Relaxed structures from a DFT study of Co substituting for W at the (114)[1-10] symmetric tilt grain boundary in C11b WSi2

They can include metastable forms and reference structures, such as a clean host or a free molecule. Learned potentials proposed many of the starting structures, and made any amorphous part.

A slab (CoSi96W47, net moment 1.2 μB), relaxed in r2SCAN with the first 24 atoms held:
144
Lattice="6.8128 -5.9878 0 6.8128 5.9878 0 0 0 37.21" pbc="T T F"
Si 1.984 0.124 16.901
Si 6.526 0.124 16.901
Si 11.068 0.124 16.901
Si 6.538 -2.527 17.208
Si 4.267 3.461 17.208
Si 8.809 3.461 17.208
W 6.48 -5.102 17.763
W 4.209 0.886 17.763
W 8.751 0.886 17.763
Si 4.564 -1.54 18.155
Si 9.106 -1.54 18.155
Si 6.835 4.448 18.155
Si 7.688 -3.392 19.041
Si 5.416 2.596 19.041
Si 9.958 2.596 19.041
W 2.389 -0.975 19.374
W 6.931 -0.975 19.374
W 11.473 -0.975 19.374
Si 2.749 1.519 19.88
Si 7.291 1.519 19.88
Si 11.833 1.519 19.88
Si 4.812 -1.76 20.519
Si 9.355 -1.76 20.519
Si 7.083 4.228 20.519
Si 6.554 -5.511 6.496
Si 4.283 0.477 6.496
Si 8.825 0.477 6.496
W 2.011 0.802 7.521
W 6.553 0.802 7.521
W 11.095 0.802 7.521
Si 1.989 -1.669 7.926
Si 6.531 -1.669 7.926
Si 11.073 -1.669 7.926
Si 6.547 -4.018 8.267
Si 4.276 1.97 8.267
Si 8.818 1.97 8.267
W 4.269 -0.77 8.922
W 8.81 -0.77 8.922
W 6.54 5.218 8.922
Si 4.272 -3.313 9.293
Si 8.814 -3.313 9.293
Si 6.543 2.674 9.293
Si 1.999 0.069 9.886
Si 6.541 0.069 9.886
Si 11.083 0.069 9.886
W 6.542 -2.485 10.413
W 4.271 3.503 10.413
W 8.813 3.503 10.413
Si 6.541 -5.044 10.832
Si 4.27 0.944 10.832
Si 8.812 0.944 10.832
Si 4.27 -1.64 11.351
Si 8.812 -1.64 11.351
Si 6.541 4.347 11.351
W 8.813 -4.191 11.863
W 6.542 1.797 11.863
W 11.084 1.797 11.863
Si 1.999 -0.769 12.36
Si 6.541 -0.769 12.36
Si 11.083 -0.769 12.36
Si 6.542 -3.347 12.845
Si 4.271 2.641 12.845
Si 8.813 2.641 12.845
W 4.27 0.079 13.333
W 8.812 0.079 13.333
W 13.354 0.079 13.333
Si 4.269 -2.494 13.857
Si 8.811 -2.494 13.857
Si 6.54 3.494 13.857
Si 2 0.923 14.329
Si 6.542 0.923 14.329
Si 11.084 0.923 14.329
W 1.998 -1.629 14.84
W 6.54 -1.629 14.84
W 11.082 -1.629 14.84
Si 6.549 -4.224 15.323
Si 4.278 1.764 15.322
Si 8.82 1.764 15.323
Si 4.258 -0.766 15.773
Si 8.8 -0.766 15.773
Si 6.529 5.222 15.773
W 4.295 -3.345 16.298
W 8.837 -3.345 16.298
W 6.566 2.643 16.298
W 7.214 -5.219 20.923
W 4.942 0.769 20.924
W 9.483 0.769 20.925
Si 7.106 -2.66 21.405
Si 4.835 3.328 21.408
Si 9.378 3.328 21.408
Si 2.626 -0.077 21.883
Si 7.169 -0.076 21.88
Si 11.71 -0.077 21.88
W 4.874 -3.503 22.364
W 9.416 -3.504 22.368
W 7.146 2.484 22.372
Si 4.889 -0.913 22.922
Si 9.436 -0.915 22.921
Si 7.163 5.074 22.921
Si 7.152 -4.352 23.362
Si 4.878 1.634 23.365
Si 9.421 1.633 23.366
W 2.622 -1.787 23.86
W 7.166 -1.784 23.863
W 4.896 4.201 23.856
Si 2.611 0.78 24.383
Si 7.159 0.773 24.377
Si 11.702 0.773 24.371
Si 4.89 -2.638 24.843
Si 9.436 -2.638 24.855
Si 7.16 3.348 24.852
W 0.346 -0.06 25.352
W 4.888 -0.069 25.362
W 9.432 -0.073 25.361
Si 7.166 -3.491 25.846
Si 4.896 2.49 25.86
Si 9.431 2.488 25.865
Si 2.625 -0.915 26.384
Si 7.159 -0.906 26.373
Si 11.695 -0.916 26.376
W 2.613 1.647 26.801
W 7.162 1.633 26.806
W 11.712 1.648 26.788
Si 4.912 -1.803 27.308
Si 9.397 -1.814 27.347
Si 7.204 4.199 27.318
Si 7.174 -5.138 27.889
Si 4.89 0.813 27.933
Si 9.418 0.802 27.921
Co 7.106 -2.616 28.027
W 4.955 3.367 28.26
W 9.452 3.359 28.282
Si 11.704 0.088 28.904
Si 2.571 0.172 28.987
Si 7.148 0.141 29.052
Si 5.254 -3.517 29.241
Si 7.212 2.476 29.289
Si 2.886 2.475 29.383
W 4.842 -1.137 29.673
W 9.382 -1.114 29.691
W 7.126 4.956 29.678
Si 7.124 -1.764 30.459
Si 2.575 -1.428 30.68
Si 11.652 -1.38 30.714

A slab (CoSi96W47, net moment 1 μB), relaxed in r2SCAN with the first 24 atoms held:
144
Lattice="6.8128 -5.9878 0 6.8128 5.9878 0 0 0 37.21" pbc="T T F"
Si 1.984 0.124 16.901
Si 6.526 0.124 16.901
Si 11.068 0.124 16.901
Si 6.538 -2.527 17.208
Si 4.267 3.461 17.208
Si 8.809 3.461 17.208
W 6.48 -5.102 17.763
W 4.209 0.886 17.763
W 8.751 0.886 17.763
Si 4.564 -1.54 18.155
Si 9.106 -1.54 18.155
Si 6.835 4.448 18.155
Si 7.688 -3.392 19.041
Si 5.416 2.596 19.041
Si 9.958 2.596 19.041
W 2.389 -0.975 19.374
W 6.931 -0.975 19.374
W 11.473 -0.975 19.374
Si 2.749 1.519 19.88
Si 7.291 1.519 19.88
Si 11.833 1.519 19.88
Si 4.812 -1.76 20.519
Si 9.355 -1.76 20.519
Si 7.083 4.228 20.519
Si 6.553 -5.511 6.496
Si 4.282 0.477 6.496
Si 8.824 0.477 6.496
W 2.01 0.802 7.521
W 6.552 0.802 7.521
W 11.094 0.802 7.521
Si 1.988 -1.669 7.926
Si 6.53 -1.669 7.926
Si 11.072 -1.669 7.926
Si 6.546 -4.017 8.267
Si 4.275 1.971 8.267
Si 8.817 1.971 8.267
W 4.268 -0.769 8.922
W 8.81 -0.769 8.922
W 6.539 5.218 8.922
Si 4.271 -3.313 9.293
Si 8.813 -3.313 9.293
Si 6.542 2.675 9.293
Si 1.998 0.069 9.886
Si 6.54 0.069 9.886
Si 11.082 0.069 9.886
W 6.542 -2.484 10.413
W 4.271 3.503 10.413
W 8.813 3.504 10.414
Si 6.541 -5.044 10.832
Si 4.27 0.944 10.832
Si 8.812 0.944 10.832
Si 4.27 -1.64 11.351
Si 8.812 -1.64 11.351
Si 6.541 4.348 11.351
W 8.813 -4.191 11.863
W 6.542 1.797 11.863
W 11.084 1.797 11.863
Si 1.999 -0.769 12.36
Si 6.541 -0.769 12.36
Si 11.083 -0.769 12.36
Si 6.541 -3.347 12.845
Si 4.271 2.641 12.845
Si 8.812 2.641 12.845
W 4.27 0.079 13.333
W 8.812 0.079 13.333
W 13.353 0.079 13.333
Si 4.269 -2.494 13.857
Si 8.811 -2.494 13.857
Si 6.54 3.494 13.857
Si 2 0.923 14.329
Si 6.542 0.923 14.329
Si 11.084 0.923 14.329
W 1.998 -1.629 14.84
W 6.54 -1.629 14.84
W 11.082 -1.629 14.84
Si 6.549 -4.224 15.323
Si 4.278 1.764 15.322
Si 8.82 1.764 15.323
Si 4.258 -0.766 15.773
Si 8.8 -0.766 15.773
Si 6.529 5.222 15.773
W 4.295 -3.345 16.298
W 8.837 -3.345 16.298
W 6.566 2.643 16.298
W 7.211 -5.219 20.923
W 4.941 0.769 20.926
W 9.481 0.769 20.926
Si 7.104 -2.66 21.404
Si 4.834 3.328 21.408
Si 9.376 3.328 21.408
Si 2.624 -0.078 21.88
Si 7.167 -0.075 21.88
Si 11.709 -0.078 21.88
W 4.873 -3.503 22.366
W 9.413 -3.503 22.366
W 7.143 2.484 22.375
Si 4.886 -0.913 22.921
Si 9.433 -0.913 22.921
Si 7.159 5.073 22.921
Si 7.148 -4.354 23.358
Si 4.877 1.635 23.367
Si 9.419 1.635 23.367
W 2.619 -1.786 23.859
W 7.162 -1.781 23.867
W 4.891 4.202 23.859
Si 2.609 0.775 24.372
Si 7.154 0.776 24.38
Si 11.699 0.774 24.372
Si 4.883 -2.637 24.848
Si 9.432 -2.637 24.847
Si 7.158 3.349 24.854
W 0.344 -0.059 25.352
W 4.885 -0.07 25.363
W 9.429 -0.07 25.364
Si 7.157 -3.492 25.834
Si 4.887 2.493 25.869
Si 9.428 2.493 25.869
Si 2.615 -0.919 26.385
Si 7.157 -0.911 26.376
Si 11.7 -0.919 26.386
W 2.605 1.648 26.79
W 7.158 1.632 26.807
W 11.711 1.648 26.789
Si 4.897 -1.793 27.319
Si 9.419 -1.793 27.319
Si 7.157 4.197 27.333
Si 7.157 -5.162 27.877
Si 4.896 0.811 27.92
Si 9.42 0.81 27.919
Co 7.156 -2.657 28.037
W 4.885 3.374 28.28
W 9.43 3.373 28.28
Si 2.593 0.154 28.962
Si 11.724 0.155 28.965
Si 7.158 0.192 29.063
Si 5.171 -3.478 29.234
Si 9.13 -3.478 29.234
Si 7.16 2.517 29.297
W 4.881 -1.107 29.684
W 9.439 -1.108 29.685
W 7.16 4.979 29.689
Si 7.16 -1.641 30.539
Si 2.626 -1.389 30.699
Si 11.694 -1.393 30.699
